With GGA-PBEsol, we obtain for MnMo (space group No. 166) (remark: not the ground state) a ρ of 9.496 g/cc, a ⟨d_NN⟩ of 2.624 Å, an a-axis length of 2.681 Å, a cell parameter along the c axis of 12.71 Å and a smallest separation between any molybdenum atom and another atom of 2.624 Å.
Calculations on cubic BaSnO3 (space group Pm-3m) with GGA-PBE yield a ρ of 6.870 g/cc, a ⟨d_NN⟩ of 2.268 Å, an a-axis length of 4.189 Å and an average nearest-neighbor distance at the 12-coordinate Ba site of 2.962 Å. As measured, it has a density of 7.24 g/cm³ (cubic, 298 K) and a = 4.115 Å (cubic perovskite).
Calculations on AlTa (space group No. 221) with GGA-PBE yield a ρ of 10.30 g/cc, a ⟨d_NN⟩ of 2.792 Å, an a-axis length of 3.224 Å and a smallest separation between any aluminum atom and another atom of 2.792 Å.
With PBE+D3(BJ), we obtain for Bi3SbSe6 (space group No. 160) a ρ of 7.330 g/cc, a ⟨d_NN⟩ of 2.885 Å, an a-axis length of 4.115 Å, a cell parameter along the c axis of 56.66 Å and a Se-site bond distance averaged over the first neighbor shell of 2.948 Å.
With r²SCAN, we obtain for Nb2Ta2HfGe5 (space group No. 160) a ρ of 9.873 g/cc, a ⟨d_NN⟩ of 2.615 Å, an a-axis length of 3.729 Å, a cell parameter along the c axis of 45.64 Å and an average nearest-neighbor distance at the 6-coordinate Ge site of 2.637 Å.
Calculations on ScIn3N4 (space group No. 6) with r²SCAN yield a ρ of 6.025 g/cc, a ⟨d_NN⟩ of 2.134 Å, an a-axis length of 5.647 Å, a lattice parameter b of 3.548 Å, a cell parameter along the c axis of 6.128 Å and a β angle of the conventional unit cell of 90.03 °.
With GGA-PBEsol, we obtain for GaCuSi2O6 (space group No. 15) a ρ of 3.469 g/cc, a ⟨d_NN⟩ of 1.665 Å, an a-axis length of 10.71 Å, a lattice parameter b of 11.04 Å, a cell parameter along the c axis of 5.301 Å and a β angle of the conventional unit cell of 119.3 °.
Calculations on TiSiC2 (space group No. 115) with GGA-PBE yield a ρ of 3.494 g/cc, a ⟨d_NN⟩ of 1.950 Å, an a-axis length of 3.200 Å, a cell parameter along the c axis of 4.639 Å and an average nearest-neighbor distance at the 4-coordinate Ti site of 2.034 Å.
With GGA-PBEsol, we obtain for pyrochlore Hf2Lu2O7 (space group No. 227) a ρ of 10.09 g/cc, a ⟨d_NN⟩ of 2.095 Å, an a-axis length of 10.25 Å and an average nearest-neighbor distance at the 6-coordinate Hf site of 2.048 Å. When Hf2Lu2O7 (disordered fluorite, Fm-3m) is measured, the density is 9.4 g/cm³ (approximate value).
Calculations on Zn6O4SeS (space group P-3m1) with GGA-PBEsol yield a ρ of 6.543 g/cc, a ⟨d_NN⟩ of 2.235 Å, an a-axis length of 3.233 Å, a cell parameter along the c axis of 15.91 Å and a Zn-site bond distance averaged over the first neighbor shell of 2.243 Å.
With GGA-PBEsol, we obtain for BAlPSb (space group No. 156) a ρ of 4.485 g/cc, a ⟨d_NN⟩ of 2.168 Å, an a-axis length of 3.157 Å, a cell parameter along the c axis of 8.173 Å and an average nearest-neighbor distance at the 4-coordinate B site of 2.028 Å.
Calculations on Hf2S3Se (space group No. 156) with PBE+D3(BJ) yield a ρ of 6.543 g/cc, a ⟨d_NN⟩ of 2.558 Å, an a-axis length of 3.630 Å, a cell parameter along the c axis of 23.66 Å and an average nearest-neighbor distance at the 6-coordinate Hf site of 2.569 Å.
With GGA-PBE, we obtain for Pb2BiNbO6 (space group P4/mmm) a ρ of 8.694 g/cc, a ⟨d_NN⟩ of 2.243 Å, an a-axis length of 4.271 Å, a cell parameter along the c axis of 8.504 Å and an average nearest-neighbor distance at the 12-coordinate Pb site of 3.017 Å.
With GGA-PBE, we obtain for TiRu2IrO8 (space group Pmmm) a ρ of 7.320 g/cc, a ⟨d_NN⟩ of 1.974 Å, an a-axis length of 3.103 Å, a lattice parameter b of 6.455 Å, a cell parameter along the c axis of 6.458 Å and an average nearest-neighbor distance at the 6-coordinate Ti site of 1.983 Å.
Calculations on Pb4CI4 (space group No. 139) with r²SCAN yield a ρ of 7.769 g/cc, a ⟨d_NN⟩ of 3.008 Å, an a-axis length of 5.576 Å, a cell parameter along the c axis of 18.54 Å and a Pb-site bond distance averaged over the first neighbor shell of 2.729 Å.
With GGA-PBEsol, we obtain for fluorite-type PtGa2 (space group Fm-3m) (remark: doubtful) a ρ of 10.65 g/cc.
With GGA-PBEsol, we obtain for cubic SrF2 ((110)-plane biaxial strain: +1.2%) a ρ of 4.290 g/cc, a ⟨d_NN⟩ of 2.497 Å, a minimum distance from F to its nearest neighbors of 2.497 Å, a longest F–neighbour distance in the first coordination sphere of 2.521 Å and a lattice strain perpendicular to the (110) planes of -1.027 %. As measured, unstrained SrF2 (Fm-3m) has a density of 4.24 g/cm³ (293 K).
Calculations on Mo3ReO12 (space group No. 6) with rVV10 yield a ρ of 5.440 g/cc, a ⟨d_NN⟩ of 1.803 Å, an a-axis length of 3.806 Å, a lattice parameter b of 3.766 Å, a cell parameter along the c axis of 14.19 Å and a β angle of the conventional unit cell of 90.65 °.
With r²SCAN, we obtain for Pb2SnCGe2 (space group No. 119) a ρ of 7.272 g/cc, a ⟨d_NN⟩ of 2.520 Å, an a-axis length of 4.183 Å, a cell parameter along the c axis of 18.02 Å and an average nearest-neighbor distance at the 2-coordinate Pb site of 2.422 Å.
Calculations on HfZr2SiN2 (space group Amm2) with GGA-PBEsol yield a ρ of 6.973 g/cc, a ⟨d_NN⟩ of 2.237 Å, an a-axis length of 3.189 Å, a lattice parameter b of 5.916 Å, a cell parameter along the c axis of 10.53 Å and an average nearest-neighbor distance at the 3-coordinate Si site of 2.890 Å.
Calculations on BiLi6NaO6 (space group No. 166) with GGA-PBE yield a ρ of 4.056 g/cc, a ⟨d_NN⟩ of 2.033 Å, an a-axis length of 8.457 Å, a cell parameter along the c axis of 7.328 Å and an average nearest-neighbor distance at the 24-coordinate Na site of 3.055 Å.
Calculations on Mg4STe3 (space group No. 115) with GGA-PBE yield a ρ of 3.412 g/cc, a ⟨d_NN⟩ of 2.698 Å, an a-axis length of 4.478 Å, a cell parameter along the c axis of 12.43 Å and an average nearest-neighbor distance at the 4-coordinate Mg site of 2.731 Å.
Calculations on CaBaOS (space group No. 63) with r²SCAN yield a ρ of 3.974 g/cc, a ⟨d_NN⟩ of 2.516 Å, an a-axis length of 4.357 Å, a lattice parameter b of 13.46 Å, a cell parameter along the c axis of 6.428 Å and an average nearest-neighbor distance at the 2-coordinate Ca site of 2.175 Å.
With GGA-PBEsol, we obtain for fcc Ni (alternating spin-up and spin-down (001) planes) a ρ of 9.448 g/cc and a ⟨d_NN⟩ of 2.442 Å. Experiment gives Ni (fcc, Fm-3m) a density of 8.9 g/cm³ (298 K).
Calculations on Pt (space group Fm-3m) (-1% biaxial strain in the (001) plane) with GGA-PBE yield a ρ of 20.86 g/cc, a ⟨d_NN⟩ of 2.777 Å, a minimum distance from Pt to its nearest neighbors of 2.777 Å, a longest Pt–neighbour distance in the first coordination sphere of 2.812 Å and a lattice strain perpendicular to the (001) planes of 1.484 %. In the lab, unstrained Pt (Fm-3m) shows a density of 21.45 g/cm³ (pure).
With PBE+D3(BJ), we obtain for ReSSe (space group No. 164) a ρ of 9.209 g/cc, a ⟨d_NN⟩ of 2.433 Å, an a-axis length of 3.142 Å and an average nearest-neighbor distance at the 6-coordinate Re site of 2.470 Å.
Calculations on zinc-blende InP ((001)-plane biaxial strain: -2%) with GGA-PBE yield a ρ of 4.669 g/cc, a ⟨d_NN⟩ of 2.564 Å, a minimum distance from P to its nearest neighbors of 2.564 Å, a longest P–neighbour distance in the first coordination sphere of 2.564 Å and a lattice strain perpendicular to the (001) planes of 2.070 %. In experiments on unstrained InP (F-43m), the density is 4.787 g/cm³ (300 K).
With rev-vdW-DF2, we obtain for PbGeSe3 (space group No. 160) a ρ of 6.937 g/cc, a ⟨d_NN⟩ of 2.753 Å, an a-axis length of 3.930 Å, a cell parameter along the c axis of 27.75 Å and an average nearest-neighbor distance at the 6-coordinate Ge site of 2.717 Å.
Calculations on Ni2AuFe (space group No. 51) with GGA-PBEsol yield a ρ of 12.35 g/cc, a ⟨d_NN⟩ of 2.444 Å, an a-axis length of 5.290 Å, a lattice parameter b of 3.555 Å, a cell parameter along the c axis of 5.295 Å and an average nearest-neighbor distance at the 12-coordinate Au site of 2.660 Å.
Calculations on Al3Ga3Sb2N4 (space group No. 8) with GGA-PBEsol yield a ρ of 5.438 g/cc, a ⟨d_NN⟩ of 2.061 Å, an a-axis length of 5.988 Å, a lattice parameter b of 10.77 Å, a cell parameter along the c axis of 5.587 Å and a β angle of the conventional unit cell of 90.28 °.
With GGA-PBE, we obtain for Tc (space group No. 229) a ρ of 11.15 g/cc, a ⟨d_NN⟩ of 2.665 Å, an a-axis length of 3.078 Å and a smallest separation between any technetium atom and another atom of 2.665 Å. Experimentally, Tc (hex, P63/mmc) has a density of 11.5 g/cm³.
Calculations on SnTi (space group No. 187) with GGA-PBE yield a ρ of 4.726 g/cc, a ⟨d_NN⟩ of 2.777 Å, an a-axis length of 4.810 Å, a cell parameter along the c axis of 2.921 Å and an average nearest-neighbor distance at the 4-coordinate Ti site of 2.813 Å.